LDA gives cubic Cs2RbAgF6 in Fm-3m, no. 225 (remark: doubtful: the cell is unstable against strain in DFT) a bulk modulus B0 of 49 GPa.